one Co atom on a free-standing GaS monolayer missing one S atom from its upper face by r2SCAN+rVV10 (remark: this method missed its lab check) => adsorption energy at the most stable site, relative to the isolated atom (positive = bound) 4.94 eV, energy at the top of the pass-through barrier, relative to the atom far from the sheet -1.81 eV, adsorption energy at the most stable site relative to bulk Co, negative if more stable than the bulk -0.04 eV, transition-state energy for passing through the sheet, relative to bulk Co 3.09 eV, most favourable site energy, adatom on the perfect sheet taken as zero -3.13 eV, relative energy of the pass-through transition state (zero: adatom on pristine sheet) 0.00 eV
LuCuSn in P63/mmc, r²SCAN geometry by r2SCAN => areal ballistic conductance for transport normal to the (0001) plane 0.223 ×10¹⁵ S/m², areal ballistic conductance for transport normal to the (10-10) plane 0.339 ×10¹⁵ S/m², areal ballistic conductance for transport normal to the (11-20) plane 0.348 ×10¹⁵ S/m², areal ballistic conductance for transport normal to the (10-11) plane 0.334 ×10¹⁵ S/m²
hexagonal La2O3, Co substitutional on La, charge-state-specific ground-state geometry by r2SCAN (remark: the supercell may bias an open shell's anisotropy; not checked against measurements) => algebraically smallest eigenvalue of P_ij, the elastic dipole tensor, in the 0 charge state (positive if the crystal expands) -8.7 eV, middle principal value of the elastic dipole tensor P_ij at q = 0 (positive = expands the crystal) -7.8 eV, elastic dipole tensor, max. principal value (q = 0, > 0 for expansion) 0.8 eV
diffusion of the interstitial N in bulk CsCl-type RuAl by r2SCAN (remark: not checked against measurements) => E_m 1.97 eV
low-density non-crystalline InGaZnO4 (mass density 5.24 g/cm³), O atom (bonded to 1 Ga and 2 Zn at 1.77 to 1.95 Å), quenched sample no. 7, free of defects by r2SCAN (remark: such values missed their lab check; a learned potential made the glass) => ¹⁷O quadrupolar coupling constant C_Q 4.67 MHz, quadrupole asymmetry parameter η 0.38
Cu in Fm-3m, migration of a substitutional Re impurity atom into a neighboring V_Cu, migration path of 2.53 Å, initial-to-final site vector (0, 0.5, 0.5) in crystal coordinates by r2SCAN (remark: not checked against measurements; not relaxed in its magnetic state) => migration energy E_m 1.05 eV
a-Si3N4 with 4.3 NH2/nm² and 4.3 NH/nm², intact adsorbed O3, coverage 0.86 × 10¹⁴ cm⁻² by r2SCAN on r2SCAN+rVV10 geometries (remark: one small patch, and a learned potential made the glass; the surface is metastable, as it has a lower form; at best metastable, as a reacted form is lower) => adsorbate-induced vacuum level shift relative to the adsorbate-free surface 0.46 eV
elementary step CH3CCH2* → CH2CCH2* + H* at the Al/Ir-terminated (110) surface of IrAl by rev-vdW-DF2 => length of the breaking C-H bond in the transition state 1.46 Å, modulus of the imaginary harmonic frequency of the transition structure on a rigid slab 654 1/cm, net Bader charge of the adsorbate at the transition state -0.78 e, ZPVE correction to the forward barrier height -0.12 eV
neutral Ru atom interacting with a neutral Au atom in vacuum, lowest electronic state found, unrestricted calculation by scalar-relativistic r2SCAN (remark: spin-contaminated, so the true ground state's may differ) => number of excess majority-spin electrons at a distance of 0.45 Å 3
bare (001) face of TiSi2 in the C54 structure (Strukturbericht notation), reaction HfCl4 → HfCl3* + Cl* at a full inhibitor layer of bis(dimethylamino)dimethylsilane (bound by SiMe2(NMe2)2 → SiC4H12N* + C2H6N*; 1.3 per nm²), 1.57 nm² supercell, gas pressure 10 Pa by transition-state theory on optB88-vdW//r2SCAN+rVV10 (remark: not checked against measurements; from a constrained structure, not a true saddle; other bonds change too; the rate leaves out the wait in a deeper state, so may be far too fast; the slab has a lower form; the top may be a constrained point on the way into the layer; with estimated vibrations) => E_a(from adsorbed state, 250 °C) in the Arrhenius rate law 0.20 eV, log10 of the forward rate constant from the adsorbed state (s⁻¹) at 250 °C 11.6, base-10 logarithm of the reverse rate coefficient in s⁻¹ at 250 °C -13.1, log10 of the reactive sticking probability at 250 °C -2.5
gas-phase dissociation SiMe(NMe2)2 → SiMe(NMe2) + NMe2 by B2GP-PLYP-D3(BJ)//ωB97X-D3(BJ) (remark: not checked against measurements) => bond dissociation energy D_0 2.26 eV
neutral Mn atom interacting with a neutral Zn atom in vacuum, lowest-lying state found, central collision (b = 0), energy in the centre-of-mass frame by scalar-relativistic LDA (remark: not checked against measurements) => distance of closest approach at 1000 eV 0.527 Å, distance of closest approach at 3000 eV 0.3735 Å
HfN in Fm-3m, slip by 1/2[110] on the (001) plane by r2SCAN (remark: not checked against measurements) => γ_us (normal relaxation only) 2548 mJ/m², fractional slip displacement at the energy maximum, relaxed only along the plane normal 0.5, maximum restoring stress, relaxation along the plane normal only 31.93 GPa
O vacancy in amorphous In–Ga–O with a cation ratio In:Ga of 1:5, site-averaged by HSE06 (relaxed in HSE06) (remark: a learned potential made the glass; not checked against measurements) => lowest single-hop migration barrier of the vacancy in charge state +2 0.70 eV
an O vacancy with added 2 F near the interface of amorphous Al2O3 on amorphous InGaZn4O7, 2.2 Å into the amorphous InGaZn4O7 from interface 1 by HISS (remark: one site in one model; a lower structure may be missing; not checked against measurements) => passivation energy with respect to molecular F2 for E_F at midgap of amorphous InGaZn4O7 (exothermic < 0) -6.64 eV, ΔE for passivation by 2 HF with H2 released, negative if exothermic, E_F at mid-gap of a-InGaZn4O7 -0.56 eV
Mg at the (11-21)[1-100] symmetric tilt grain boundary in hcp Ru, one solute atom per 0.84 nm² by PBEsol (remark: the same calculation in r2SCAN missed its lab check) => solute segregation energy to the lowest-energy site from a substitutional site in bulk Ru (negative if bound) -0.63 eV
zinc-blende GaAs in F-43m, Rh on Ga's site by G₀W₀@r2SCAN + r2SCAN relaxation energies (remark: spin-orbit coupling matters here, and is left out; less sure for a partly filled d or f shell; not converged with the cell's size; not checked against measurements) => transition level ε(+1/0) measured from the VBM 0.57 eV, transition level ε(0/−1) measured from the VBM 0.96 eV
gas-phase dissociative ionization e⁻ + SeH(NMe2) → Se(NMe2)⁺ + H + 2 e⁻ by B2GP-PLYP-D3(BJ)//ωB97X-D3(BJ) (remark: not checked against measurements) => 0 K thermochemical threshold energy 10.26 eV
amorphous Ga-Zn oxide (Ga:Zn = 5:1), Ga atom (bonded to 5 O; 3.55 Å from the defect) at interstitial H (charge -1; as a hydroxyl; nearest metals Ga at 2.6 Å, Zn at 2.7 Å, Ga at 3.1 Å, Ga at 3.2 Å and Ga at 3.3 Å) by r2SCAN (remark: not checked against measurements; a learned potential made the glass; metals trap two of the electrons, and in HSE06 such forms are almost never as stable as charge +1; includes a lasting rearrangement of the glass; without the cell's charged background, about 0.2 eV higher per unit of positive charge; with the core hole its sign may differ) => Ga 1s binding energy shift without final-state effects, relative to the Ga average in the defect-free film 0.35 eV, initial-state Ga 1s core-level binding energy shift relative to the same atom in the defect-free structure -0.17 eV
electron-impact ion-pair formation from gas-phase CuF2 giving CuF⁺ and F⁻ by PBE0-D3(BJ)//ωB97X-D3(BJ) (remark: not checked against measurements) => 0 K thermochemical threshold energy 10.86 eV
Al_In + H near the a-Al2O3/bixbyite-In2O3(001) interface, 1.1 Å away from interface 1, within the bixbyite In2O3 by HSE06 (remark: one site in one model; not checked against measurements) => energy required to remove the H atom to a free neutral atom at fixed defect charge +1 5.32 eV, BE w.r.t. free H atom (E_F at bixbyite In2O3 VB edge, positive = bound) 4.55 eV, E_b vs. free H atom (E_F = E_v + E_g/2 in bixbyite In2O3, > 0 if bound) 4.81 eV, energy cost of removing the bound H as a free atom with E_F at the conduction band edge of bixbyite-phase In2O3 3.51 eV
Cl-covered Si(001)-2×1, strained by +1.5% in its plane, reaction Ge (second layer) + Si (top layer) → Ge (top layer) + Si (second layer) (direct exchange between the top two layers; the two bonded atoms swap places directly, with no adatom or vacancy to help), 2.44 nm² cell by RPBE//r2SCAN+rVV10 (remark: not checked against measurements) => ΔE_rxn 0.29 eV
wurtzite GaN in P63mc, Li on Ga's site next to interstitial H, charge -1, C3v symmetry, local vibrational mode: the 2nd highest of 6, a bend or wag of H across its bond to N, 2-fold degenerate by r2SCAN => proportion of the vibrational mode's kinetic energy localised on the hydrogen of the defect 0.63, normalized kinetic energy distribution (KED) weight in the mode for a neighboring N atom 1.01 Å away from the defect's H 0.19, proportion of the vibrational mode's kinetic energy localised on the lithium of the defect 0.05
amorphous oxide of In and Ga in the atomic ratio 1:2, In atom (neighbours O at 2.07, 2.08, 2.12, 2.14 and 2.39 Å; nearest metal Ga at 3.14 Å; 5.3 Å from the defect) at an O vacancy (charge +1; the missing O was bonded to 1 In and 2 Ga; nearest metals Ga at 1.7 Å, In at 1.9 Å, Ga at 2.3 Å, In at 2.7 Å and Ga at 3.5 Å) by HSE06 on r2SCAN geometries (remark: a learned potential made the glass; this form is never the stable one in HSE06) => s-like net spin within the atom's PAW radius 0.002 electrons, p-projected spin density integrated over the atomic PAW sphere 0.001 electrons, net spin of d character in the atom's projector augmented-wave sphere 0.000 electrons
a-InGaZnO (In:Ga:Zn = 1:1:4), Zn atom (neighbours O at 1.88, 2.01 and 2.02 Å; H at 1.63 Å; nearest metal Zn at 2.72 Å; 1.63 Å from the defect) at an O vacancy holding one H (charge -1; as H on metal; the missing O was bonded to 1 Ga and 2 Zn; nearest metals Zn at 1.6 Å, Zn at 1.7 Å, Zn at 2.1 Å, Zn at 2.2 Å and Zn at 3.3 Å) by r2SCAN ΔSCF (remark: not checked against measurements; a learned potential made the glass; it may ionize in a larger cell; metals trap two of the electrons, and in HSE06 such forms are almost never as stable as charge +1; includes a lasting rearrangement of the glass; without the cell's charged background, about 0.2 eV higher per unit of positive charge) => Zn 2p XPS binding energy shift vs. the mean over Zn atoms in the defect-free film 0.23 eV
oxidation by aqueous H2O2 of the Si–Si bond in silicon modeled as a Si(OH)3–SiH3 cluster, 1 M etchant, +3 explicit H2O, multi-step oxidation by r2SCAN-D4/SMD//B3LYP-D4 (remark: this method missed its lab check; the change with temperature is unreliable) => per-bond log10 TST rate (rate in s⁻¹) for 1 M etchant at T = 80 °C 2.6
gas-phase reaction Y(OMe)3 + H2O → Y(OH)(OMe)2 + MeOH by transition-state theory on r2SCAN-D4//PBE0-D3(BJ) (remark: not checked against measurements; the saddle lies below the separated products; the reactants first form a complex; the barrier from the reactants' complex may be much higher) => log10 of the pseudo-first-order rate constant in s⁻¹ at 100 Pa of co-reactant and 200 °C 6.6, log10 of the pseudo-first-order rate constant in s⁻¹ at 100 Pa of co-reactant and 300 °C 6.7, log10 of the pseudo-first-order rate constant in s⁻¹ at 100 Pa of co-reactant and 400 °C 6.8
V_O defect in the interface region of a-SiO2 on a-InGaZnO4, 0.7 Å into the amorphous InGaZnO4 from interface 2, total charge +1, reaction: H in the O vacancy → the vacancy + H on a nearby anion by r2SCAN (remark: one path at one site in one model; the reactants have a lower arrangement; not checked against measurements) => forward energy barrier 1.27 eV
the aqueous cleavage of the Si-O bond of Si(OSiH3)F2-OSiH3 (a cluster model of SiO2) by water, 3 further explicit waters, in pure water, associative path by r2SCAN-D4/SMD//B3LYP-D4 (remark: this method missed its lab check) => G(TS4) − G(separated reactants) for Si-O cleavage at 25 °C 41.7 kJ mol⁻¹, Gibbs free energy of the product complex relative to the separated reactants at 25 °C 20.1 kJ mol⁻¹
tetragonal SrTiO3, La substitutional on Sr, charge +1, atom: O with 2 Ti at 1.96 to 1.99 Å, 1 La at 2.58 Å and 3 Sr at 2.73 to 2.97 Å, 2.6 Å from the defect by r2SCAN => ground-state Bader charge of O -1.31 e, change in O Bader charge relative to the perfect crystal 0.00 e
gas-phase dissociative ionization e⁻ + SnMe3(OH) → SnMe3 + OH⁺ + 2 e⁻ by r2SCAN-D4//ωB97X-D3(BJ) (remark: not checked against measurements) => 0 K thermochemical threshold energy 16.93 eV
AlH(CH3)2Cl* + TiCl3* -> Al(CH3)2Cl* + TiHCl3* on Al-terminated Al3Ti (110) by harmonic transition-state theory on r2SCAN+rVV10//rev-vdW-DF2 (remark: the same calculation in rev-vdW-DF2 missed its lab check on barriers; an adsorbate has partly split; further bonds break past the saddle) => log10 of the site-normalized backward rate constant in s⁻¹ at unit coverages, 300 °C 6.5